Computed values

At the PET-OMat-S (machine-learned potential) level, Al₆CoNiPt₂ [Pm] shows a transverse wave speed cT in a polycrystalline solid of 3.096 km s⁻¹ and a Debye temperature from elastic constants of 416.0 K.

At the PET-OMAD-S (machine-learned potential) level, Ge₈MoTi₂Zr [C222] shows a transverse wave speed cT in a polycrystalline solid of 3.441 km s⁻¹ and a Debye temperature from elastic constants of 450.9 K.

According to PET-MAD-S 1.6+D3(BJ) (machine-learned potential), BaN₃Sr₂Ta [Amm2] has a transverse wave speed cT in a polycrystalline solid of 2.342 km s⁻¹ and a Debye temperature from elastic constants of 283.8 K.

According to PET-OMAD-S (machine-learned potential), CdBe2SeS2 [Cc] has a transverse wave speed cT in a polycrystalline solid of 3.021 km s⁻¹ and a Debye temperature from elastic constants of 382.7 K.

According to PET-MAD-S 1.6 (machine-learned potential), Cu3IrIn8 [Pm-3m] has a transverse wave speed cT in a polycrystalline solid of 1.860 km s⁻¹ and a Debye temperature from elastic constants of 225.0 K.

According to PET-OMat-S (machine-learned potential), Co₆Ta₃W [P1] has a transverse wave speed cT in a polycrystalline solid of 2.233 km s⁻¹ and a Debye temperature from elastic constants of 316.7 K.

According to DFT (PBEsol), NiO₆RuSr [P312] has a transverse wave speed cT in a polycrystalline solid of 2.470 km s⁻¹ and a Debye temperature from elastic constants of 354.3 K.

At the PET-MAD-S 1.6 (machine-learned potential) level, Al₃C₄GaLu₄ [Cm] shows a transverse wave speed cT in a polycrystalline solid of 3.394 km s⁻¹ and a Debye temperature from elastic constants of 449.0 K.

At the PET-OMAD-S (machine-learned potential) level, Ag₄Au₄Li₃ [Cm] shows a transverse wave speed cT in a polycrystalline solid of 1.694 km s⁻¹ and a Debye temperature from elastic constants of 225.2 K.

According to DFT (PBEsol), Cu₃Nb₂O₈ [P-1] (remark: not the ground state) has a transverse wave speed cT in a polycrystalline solid of 2.920 km s⁻¹ and a Debye temperature from elastic constants of 431.8 K.

According to SOGGA, AgCuP₆Si₄ [Cm] has a transverse wave speed cT in a polycrystalline solid of 3.609 km s⁻¹ and a Debye temperature from elastic constants of 456.5 K.

At the PET-OMat-S (machine-learned potential) level, Ag₄Ge₂S₄SeTe [Cm] shows a transverse wave speed cT in a polycrystalline solid of 1.679 km s⁻¹ and a Debye temperature from elastic constants of 192.5 K.

According to DFT (PBEsol), As₄B₂In₃P [Imm2] has a transverse wave speed cT in a polycrystalline solid of 2.477 km s⁻¹ and a Debye temperature from elastic constants of 298.9 K.

According to DFT (PBEsol), GeMgP₄SiZn [I-4] has a transverse wave speed cT in a polycrystalline solid of 3.514 km s⁻¹ and a Debye temperature from elastic constants of 427.8 K.

According to SevenNet-l3i5 (machine-learned potential), BTiZr [Cm] has a transverse wave speed cT in a polycrystalline solid of 2.946 km s⁻¹ and a Debye temperature from elastic constants of 398.8 K.

According to EAM (force field), Ni₃PdPt [Pm] has a transverse wave speed cT in a polycrystalline solid of 2.010 km s⁻¹ and a Debye temperature from elastic constants of 291.2 K.

At the PET-OMat-S (machine-learned potential) level, Ag2Al6AsP3Te4 [Fmm2] shows a transverse wave speed cT in a polycrystalline solid of 2.351 km s⁻¹ and a Debye temperature from elastic constants of 264.4 K.

At the PET-MAD-S 1.6 (machine-learned potential) level, GeNSc₆Sn [F-43m] shows a transverse wave speed cT in a polycrystalline solid of 2.723 km s⁻¹ and a Debye temperature from elastic constants of 339.2 K.

According to PET-MAD-S 1.6 (machine-learned potential), HgAlGaSe2 [C2/m] has a transverse wave speed cT in a polycrystalline solid of 1.389 km s⁻¹ and a Debye temperature from elastic constants of 151.9 K.

At the r2SCAN meta-GGA level, Au₂NiPd₃Ta₂ [C222] shows a transverse wave speed cT in a polycrystalline solid of 2.117 km s⁻¹ and a Debye temperature from elastic constants of 285.6 K.

According to SevenNet-l3i5+D3(BJ) (machine-learned potential), Bi₃Ca₄F₄SbSe₈ [I4mm] has a transverse wave speed cT in a polycrystalline solid of 1.801 km s⁻¹ and a Debye temperature from elastic constants of 211.8 K.

At the MACE-MPA-0 (machine-learned potential) level, Br₂Ca₃EuP₂ [Pm] shows a transverse wave speed cT in a polycrystalline solid of 2.395 km s⁻¹ and a Debye temperature from elastic constants of 259.4 K.

At the PET-OMAD-S (machine-learned potential) level, CsRb₃Sb₄Sr₄ [I4mm] shows a transverse wave speed cT in a polycrystalline solid of 1.315 km s⁻¹ and a Debye temperature from elastic constants of 123.5 K.

According to MACE-MPA-0 (machine-learned potential), BaS₂Sr₂Te [Cc] has a transverse wave speed cT in a polycrystalline solid of 2.377 km s⁻¹ and a Debye temperature from elastic constants of 243.8 K.

At the PET-MAD-S 1.6 (machine-learned potential) level, Mg₃Sn₃TaZn₃Zr₂ [P-1] shows a transverse wave speed cT in a polycrystalline solid of 2.495 km s⁻¹ and a Debye temperature from elastic constants of 308.9 K.

According to SevenNet-0 (machine-learned potential), Mg₄Mo₃N₈W [Imm2] has a transverse wave speed cT in a polycrystalline solid of 3.536 km s⁻¹ and a Debye temperature from elastic constants of 552.5 K.

At the MACE-MPA-0 (machine-learned potential) level, HgMg₂Se₄Zn [Cm] shows a transverse wave speed cT in a polycrystalline solid of 1.900 km s⁻¹ and a Debye temperature from elastic constants of 211.0 K.

At the PET-OMat-S (machine-learned potential) level, ZrTiNi2InSb [Fdd2] shows a transverse wave speed cT in a polycrystalline solid of 2.971 km s⁻¹ and a Debye temperature from elastic constants of 372.2 K.

At the MACE-MPA-0 (machine-learned potential) level, Cs₃RbSSe₄Te [Cm] shows a transverse wave speed cT in a polycrystalline solid of 1.185 km s⁻¹ and a Debye temperature from elastic constants of 114.2 K.

At the PET-OMat-S (machine-learned potential) level, Pb₅S₅SeSn [Pm] shows a transverse wave speed cT in a polycrystalline solid of 1.767 km s⁻¹ and a Debye temperature from elastic constants of 194.7 K.

According to PET-MAD-S 1.6 (machine-learned potential), CsKTl2Se4 [I422] has a transverse wave speed cT in a polycrystalline solid of 1.443 km s⁻¹ and a Debye temperature from elastic constants of 149.5 K.

At the PET-OMat-S (machine-learned potential) level, GeMg₂Pb₃Se₈Sn₂ [C2/m] shows a transverse wave speed cT in a polycrystalline solid of 2.030 km s⁻¹ and a Debye temperature from elastic constants of 225.8 K.